| Formula | Symmetry | Method | Result |
|---|---|---|---|
| Cu7Ag intermetallic | Fm-3m | EAM (force field) | K0 113 GPa |
| HgCd5S3Se3 | P3m1 | SCAN | calculated min. direct gap 0.569 eV |